r2SCAN ΔSCF on r2SCAN+rVV10 geometries predicts that the CH$_{3}$-capped (101) facet of SiO$_{2}$ in the α-cristobalite phase with 4.9 Si–CH$_{3}$ bonds per nm² (remark: its lab check passed, but had no case like this) has an interior Si 2p3/2 BE (depth ≈ 4 Å, vs. E$_{vac}$, one-point calibration to experiment) of 107.46 eV and an interior O 1s BE (depth ≈ 4 Å, vs. E$_{vac}$, one-point calibration to experiment) of 536.82 eV.
PBEsol ΔSCF on r2SCAN+rVV10 geometries predicts that a surface O atom (bonded to Ga and In, and to In of the adsorbate; 0.5 Å below the adsorbate-free surface's top heavy atom) beside the adsorbed product of the step O-In(acac)2* + H2O → O-In(OH)(acac)* + Hacac (earlier: In(acac)3 binds at O-H and loses acac as Hacac) on amorphous InGaZnO4 with 6.9 OH per nm² (coverage 0.86 per nm²) (remark: its lab check passed, but had no case like this; one small patch, and a learned potential made the glass; the surface is metastable, as it has a lower form; the product may have lower forms) has an O 1s core-level binding energy (CLBE, from the surface's pre-adsorption vacuum level, aligned to one measured peak) of 534.92 eV and a XPS chemical shift of O 1s from the substrate component of 0.28 eV.